Task: estimate the HSE06 on r2SCAN geometries result for a Zn atom (bonded to 4 O at 1.91 to 2.02 Å) in amorphous In-Ga-Zn oxide (In:Ga:Zn = 4:2:3) (defect-free, quenched sample 1) (remark: such values missed their lab check; a learned potential made the glass).
Answer: quadrupole coupling C_Q of ⁶⁷Zn -23.7 MHz

Task: estimate the r2SCAN+rVV10//rev-vdW-DF2 result for the bond scission of adsorbed C<sub>2</sub>H<sub>6</sub> that gives C<sub>2</sub>H<sub>5</sub>* and H* on ruthenium (0001) (remark: the same calculation in rev-vdW-DF2 missed its lab check).
Answer: activation barrier from the adsorbed reactant 0.58 eV and energy of the transition state relative to the gas-phase reactant 0.21 eV

Task: estimate the r2SCAN meta-GGA result for an O atom (bonded to 3 In and 1 Ga; 3.38 Å from the defect) at interstitial H (charge -1; as H on metal; nearest metals In at 1.8 Å, In at 2.1 Å, Zn at 2.9 Å, In at 3.4 Å and In at 3.5 Å) in amorphous InGaZnO4 of low density (5.53 g/cm³) (remark: not checked against measurements; a learned potential made the glass; usually not the lowest form at this charge; without the cell's charged background, about 0.2 eV higher per unit of positive charge; with the core hole its sign may differ).
Answer: initial-state O 1s binding-energy shift (relative to its element's mean in the defect-free film) 0.14 eV and initial-state O 1s binding-energy shift (relative to the same atom without the defect) -0.09 eV

Task: estimate the scalar-relativistic r2SCAN result for an isolated neutral Cr–I atom pair (lowest state identified, spin-unrestricted SCF).
Answer: expectation value of S² (0.7 Å apart) 3.76, expectation value of S² (0.8 Å apart) 0.75, expectation value of S² (0.9 Å apart) 0.75, expectation value of S² (1 Å apart) 3.76, expectation value of S² (1.1 Å apart) 3.76 and expectation value of S² (1.2 Å apart) 3.79

Q: What does HSE06 hybrid DFT give for P on S's site in free-standing monolayer GeS (puckered) (remark: not checked against measurements)?
A: The formation energy when neutral (from black P and α-S) is 1.77 eV.

Q: What does r2SCAN+rVV10//rev-vdW-DF2 give for adsorbed ScBr on Al<sub>3</sub>Sc(111) (mixed Al/Sc termination, N precoverage 12.1 nm⁻²) (cell cross-section 1.16 nm^2) (remark: the same calculation in rev-vdW-DF2 missed its lab check on clean surfaces; the surface itself rearranges; the layer rearranges into a higher form than its reference, and a lower one may exist; the layer has a lower arrangement that the search missed; may include a further rebuilding of the surface)?
A: The formation energy (against Sc(s), HBr(g) and H2(g)) is -5.21 eV and the change in adsorption energy from the clean surface (positive if weaker) is -2.66 eV.

Task: estimate the transition-state theory on HSE06-D3(BJ)//r2SCAN+rVV10 result for the reaction O-H* + HfCl4 → O-HfCl3* + HCl at a full inhibitor layer of butylphosphonic acid (bound by BuPO3H2 + OH* → PC4H10O3* + H2O; 3.3 per nm²) on amorphous HfO2 with 6.7 OH per nm² (1.19 nm² cell, gas at 10 Pa) (remark: not checked against measurements; one patch of a glass that a learned potential made; the top may be a constrained point on the way into the layer; with estimated vibrations).
Answer: log10 of the rate constant of the reaction from the adsorbed state in s⁻¹ (250 °C) 4.1

Q: What does r2SCAN+rVV10 give for an inhibitor layer of butanethiol (bound by BuSH + OH* → C4H9S* + H2O) on amorphous TiO<sub>2</sub> surface with an OH density of 4.1 nm⁻² (1.46 nm² surface unit cell, packing density 0.7 molecules/nm²) (remark: one patch of a glass that a learned potential made)?
A: The mean length of the S-Ti bonds to the surface is 2.30 Å, the mean Bader charge of a molecule's largest adsorbed fragment is -0.40 e and the change in the cell's dipole moment from the uninhibited surface (positive if its positive end points outward) is -0.08 e Å.

Task: estimate the optB88-vdW//rev-vdW-DF2 result for the surface reaction CH<sub>3</sub>CH<sub>2</sub>OH_ads → CH<sub>3</sub>CHOH_ads + H_ads on Rh(111) with 9.9 × 10¹⁴ cm⁻² of preadsorbed CO (cell cross-section 1.01 nm^2) (remark: the same calculation in rev-vdW-DF2 missed its lab check on clean surfaces' barriers; includes a transfer of charge that depends on the cell, and is probably overstated; the barrier may be too high, as the path starts above the reactants' lowest state; the barrier may be too low, as DFT didn't follow the whole path).
Answer: reverse activation barrier from the separately adsorbed products 0.56 eV

Task: estimate the RPBE//rev-vdW-DF2 result for W(110) with adsorbed SiHF<sub>2</sub> (remark: the same calculation in rev-vdW-DF2 missed its lab check).
Answer: formation energy (against HF(g), SiH4(g) and H2(g)) -3.39 eV

Q: What does DD-RSH-CAM give for substitutional La on the Ga site (La<sub>Ga</sub>) in α-Ga<sub>2</sub>O<sub>3</sub>?
A: The emission width at 300 K (electron capture at charge +1) is 0.81 eV.

Q: What does r2SCAN on HSE06 geometries give for the Ge–vacancy pair (Ge<sub>Si</sub>–V<sub>Si</sub>) in Si (charge +1, spin 1/2, about Cs symmetry, nucleus: Si with 3 Si at 2.34 to 2.37 Å, 3.86 Å from the atom with the most spin, mean of 2 alike) (remark: sensitive to the k-mesh)?
A: The net spin on the atom (in its Voronoi cell) is 0.019 electrons.

Task: estimate the r2SCAN+rVV10 result for Pca2₁ HfO<sub>2</sub> with 3.12% Mg on cation sites, compensated by vacancies on 1.56% of O sites ((111) film with ε<sub>xx</sub> = ε<sub>yy</sub> = -3% in the film plane, one quasirandom Hf<sub>31</sub>MgO<sub>63</sub> supercell, monodomain, index 1 for the long axis, index 3 for the polarization direction relative to fluorite) (remark: not checked against measurements).
Answer: piezoelectric constant d33,f of a clamped film (along its normal) -3.23 pm/V

Task: estimate the RPBE//r2SCAN+rVV10 result for the reaction O-GaMe2* + H → O-GaMe(CH2)* + H2 (hydrogen abstraction by a radical; following O-H* + GaMe3 → O-GaMe2* + CH4; the grafted Ga is bonded to one O and one OH of the surface) on (101) face of α-cristobalite (SiO<sub>2</sub>) bearing 4.9 single silanols (≡Si–OH) per square nanometre (slab area 1.63 nm² per cell) (remark: not checked against measurements).
Answer: reaction energy (from the separated reactants to the separated products) -0.14 eV, reaction energy (from the separated reactants to the adsorbed products, before desorption) -0.10 eV and desorption energy of the gaseous product -0.04 eV

Task: estimate the ωB97M-V/SMD//B3LYP-D4 result for the SiH(OH)-Si + OH⁻ reaction in water (Si–Si cleavage, (100)-like edge of the H-capped Si10 cage) (with 3 extra explicit water molecules and 1 M etchant, via an associative route) (remark: this method missed its lab check).
Answer: electronic energy of the reactant complex relative to the separated reactants -85.3 kJ/mol, electronic energy of the first transition state relative to the separated reactants (Si-O forms and H transfer) -37.2 kJ/mol, electronic energy of the first intermediate relative to the separated reactants (adduct) -76.3 kJ/mol, electronic energy of the second transition state relative to the separated reactants (Si-Si breaks) -61.3 kJ/mol, electronic energy of the second intermediate relative to the separated reactants (with the bond broken and a new group on the center) -98.8 kJ/mol and electronic energy of the third transition state relative to the separated reactants (H transfer) -69.2 kJ/mol

Task: estimate the r2SCAN meta-GGA result for interstitially incorporated Hf in amorphous Ta<sub>36</sub>Si<sub>14</sub>N<sub>50</sub> (initially placed in the largest voids and relaxed, averaged over sites) (remark: this method missed its lab check; a learned potential made the glass; the glass settled further at some sites; single hops understate the barrier to diffusion).
Answer: barrier of the easiest single hop 2.88 eV and solution energy at the easiest hop's saddle (against bulk Hf) 0.79 eV